At the r2SCAN+D3(BJ) level, Hg2Te2SeS3 (Cm) (remark: doubtful: the cell and its end members may not have kept one structure) shows an energy of mixing from HgTeSe2 and HgTeS2 in the C2/m structure of 4.098 meV/atom.
According to DFT-r2SCAN, SrRuPb2O6 (strontium ruthenium lead oxide) (R-3) has a lowest optical phonon at the zone centre (negative if imaginary) of 75.52 cm⁻¹.
At the DFT-PBEsol level, TiPd2Sb (titanium palladium antimonide) (P4/mmm) shows a density of states within about 0.2 eV of the Fermi level of 0.602 states/eV per atom, a mean Fermi velocity of 3.192 10⁵ m/s, a shear modulus (Hill average) of 54.26 GPa, a Young's modulus (Hill average) of 146.6 GPa, an elastic constant C11 of 216.8 GPa and an elastic constant C12 of 145.5 GPa.
At the DFT-r2SCAN level, VMoGe4 (vanadium molybdenum germanide) (Cmmm) shows a density of 8.187 g/cm³, a mean distance to the nearest neighbour of 2.654 Å, a lattice constant a of 4.659 Å, a lattice constant b of 8.185 Å, a lattice constant c of 4.653 Å and a mean distance from the V site to its 10 nearest neighbours of 2.694 Å.
At the HISS level, the Mg-Ru-Ga compound MgRuGa (Pmmm) (+1.6% biaxial strain in the (100) plane) shows a density of states within about 0.2 eV of the Fermi level of 0.314 states/eV per atom, a mean Fermi velocity of 7.500 10⁵ m/s, an energy relative to the unstrained cell of 5.402 meV/atom and a mean in-plane stress, positive in tension of 2.915 GPa.
According to BLYP, CaIn4Sb2 (calcium indium antimonide) (C2/m) has a density of states within about 0.4 eV of the Fermi level of 0.476 states/eV per atom.
At the r2SCAN+D4 level, In2Al3N5 (indium aluminum nitride) (R3m) shows a static dielectric constant of 9.7.
According to Stillinger-Weber (force field), Cd3S2Te (P63mc) has a volume of 27.6 Å³ per atom.